DFT results

When strontium cerium oxide in P3m1 (ε_biax = -4.5% in the (0001) plane, all other strains zero) is calculated with SevenNet-0 (machine-learned potential), the energy relative to the unstrained cell is 61.85 meV/atom and the mean in-plane stress, positive in tension is -15.56 GPa.

We ran EAM (force field) on Ni3Fe in R-3m (+1% biaxial strain in the (11-20) plane) and found that its energy relative to the unstrained cell is 2.910 meV/atom and its mean in-plane stress, positive in tension is 4.268 GPa.

When gamma-nickel ((111) plane strained biaxially by +1.5%) is calculated with MACE-MPA-0 (machine-learned potential), the energy relative to the unstrained cell is 6.399 meV/atom and the mean in-plane stress, positive in tension is 6.041 GPa.

When YNi2B2C in I4/mmm (+2% biaxial strain in the (001) plane, other dimensions held) is calculated with PET-OMat-S (machine-learned potential), the energy relative to the unstrained cell is 10.25 meV/atom and the mean in-plane stress, positive in tension is 7.221 GPa.

When ordered GaP0.875As0.125 in R3 ((0001) plane strained biaxially by +1%) is calculated with SevenNet-l3i5 (machine-learned potential), the energy relative to the unstrained cell is 1.415 meV/atom and the mean in-plane stress, positive in tension is 1.157 GPa.

When ordered Mg0.5Zn0.5O in R-3m (-1% uniaxial strain parallel to [11-20]) is calculated with PBEsol, the energy relative to the unstrained cell is 0.814 meV/atom and the uniaxial stress, positive in tension is -2.561 GPa.

When μ-Nb6Fe7 in R-3m (ε_biax = +2% in the (0001) plane, all other strains zero) is calculated with PBE (remark: doubtful), the energy relative to the unstrained cell is 13.88 meV/atom.

When NaMg4Sc in F-43m (+2.4% uniaxial strain along [111], other dimensions held) is calculated with SevenNet-0 (machine-learned potential), the energy relative to the unstrained cell is 2.350 meV/atom and the uniaxial stress, positive in tension is 1.203 GPa.

We ran PET-OMAD-S (machine-learned potential) on Al3GaSb2As2 in Cmm2 ((001) plane strained biaxially by +2.4%) and found that its energy relative to the unstrained cell is 7.683 meV/atom and its mean in-plane stress, positive in tension is 1.911 GPa.

When a sheet of V2MoReS8 (+4.5% uniaxial strain in its plane, at right angles to a shortest lattice vector) is calculated with CHGNet 0.3.0 (machine-learned potential), the energy relative to the unstrained cell is 7.160 meV/atom and the uniaxial stress, positive in tension is 1.249 N/m.

When MnFeNi6 in P4/mmm (-0.8% biaxial strain in the (001) plane) is calculated with MEAM (force field), the energy relative to the unstrained cell is 1.006 meV/atom and the mean in-plane stress, positive in tension is -1.804 GPa.

When HfWN in P31m ((11-20) plane strained biaxially by +2.4%) is calculated with SevenNet-0 (machine-learned potential), the energy relative to the unstrained cell is 14.64 meV/atom and the mean in-plane stress, positive in tension is 6.860 GPa.

We ran r²SCAN+D3(BJ) on tantalum iridium tetratelluride in Pmn2_1 ((001) plane strained biaxially by +2%) and found that its energy relative to the unstrained cell is 5.620 meV/atom and its mean in-plane stress, positive in tension is 1.809 GPa.

When Hf5Nb3C8 in P4/mmm ((100) plane strained biaxially by -1.5%) is calculated with PBEsol (remark: doubtful), the energy relative to the unstrained cell is 10.39 meV/atom.

When Mg2CdZnO4 in P3m1 (+3.6% biaxial strain in the (11-20) plane) is calculated with PBE, the energy relative to the unstrained cell is 17.86 meV/atom and the mean in-plane stress, positive in tension is 6.211 GPa.

When marcasite-type osmium diantimonide (+2% axial strain along [100] at fixed cross-section) is calculated with PBEsol, the energy relative to the unstrained cell is 6.985 meV/atom and the uniaxial stress, positive in tension is 5.175 GPa.

When Ta2Nb2VMoN6 in P-6 (+3% uniaxial strain parallel to [0001]) is calculated with PBEsol, the energy relative to the unstrained cell is 15.55 meV/atom and the uniaxial stress, positive in tension is 15.19 GPa.

We ran PET-OMat-S (machine-learned potential) on Ti3Te4 in C2/m ((001) plane strained biaxially by +0.5%) and found that its energy relative to the unstrained cell is 0.362 meV/atom and its mean in-plane stress, positive in tension is 0.465 GPa.

We ran PBE on CdInAlO4 in Imma ((001) plane strained biaxially by +4.5%) (remark: doubtful) and found that its energy relative to the unstrained cell is 22.11 meV/atom.

We ran PBEsol on HfZr2NbO8 in P-4m2 (+3% uniaxial strain parallel to [100]) and found that its energy relative to the unstrained cell is 7.466 meV/atom and its uniaxial stress, positive in tension is 7.562 GPa.

We ran PBEsol on Li4BaMgSi2 in Pmm2 ((100) plane strained biaxially by -3.6%) and found that its energy relative to the unstrained cell is 12.76 meV/atom and its mean in-plane stress, positive in tension is -2.824 GPa.

We ran PET-OMat-S (machine-learned potential) on dicobalt boride in I4/mcm ((001) plane strained biaxially by +3%) and found that its energy relative to the unstrained cell is 19.74 meV/atom and its mean in-plane stress, positive in tension is 11.68 GPa.

When GaAlO3 in R32 ((0001) plane strained biaxially by +1%) is calculated with LDA, the energy relative to the unstrained cell is 3.038 meV/atom and the mean in-plane stress, positive in tension is 5.327 GPa.

We ran rev-vdW-DF2 on ordered CoGe0.25Si0.75 in R3 (applied [0001]–[11-20] shear of +3.6%) and found that its energy relative to the unstrained cell is 4.492 meV/atom and its shear stress is 3.531 GPa.

We ran PET-MAD-S 1.6 (machine-learned potential) on Sr2PtPd3As4 in Cm ((001) plane strained biaxially by +2.4%) and found that its energy relative to the unstrained cell is 8.884 meV/atom and its mean in-plane stress, positive in tension is 2.891 GPa.

We ran r2SCAN on GeSiCSn in P3m1 ((0001) plane strained biaxially by +0.8%) and found that its energy relative to the unstrained cell is 1.810 meV/atom and its mean in-plane stress, positive in tension is 1.928 GPa.

When a sheet of HfSTe (+1.2% biaxial strain in its plane) is calculated with r2SCAN, the energy relative to the unstrained cell is 2.721 meV/atom and the mean in-plane stress, positive in tension is 0.978 N/m.

When CdZn5S6 in Cm (+1.6% biaxial strain in the (100) plane) is calculated with PET-OMat-S (machine-learned potential), the energy relative to the unstrained cell is 3.835 meV/atom and the mean in-plane stress, positive in tension is 1.791 GPa.

We ran LDA on w-BN in P63mc (+1% biaxial strain in the (0001) plane) and found that its energy relative to the unstrained cell is 3.956 meV/atom and its mean in-plane stress, positive in tension is 10.76 GPa.

When Ge5SiN8 in R-3m (-3.6% uniaxial strain along [1-100], other dimensions held) is calculated with PBEsol, the energy relative to the unstrained cell is 22.33 meV/atom and the uniaxial stress, positive in tension is -20.73 GPa.

When BaSrSb4O12 in P2/m (+2.25% uniaxial strain parallel to [100]) is calculated with PBEsol, the energy relative to the unstrained cell is 3.423 meV/atom and the uniaxial stress, positive in tension is 3.342 GPa.

We ran PET-OMAD-S (machine-learned potential) on In2Al2PAs3 in Cm (-0.8% uniaxial strain parallel to [010]) and found that its energy relative to the unstrained cell is 0.407 meV/atom and its uniaxial stress, positive in tension is -0.662 GPa.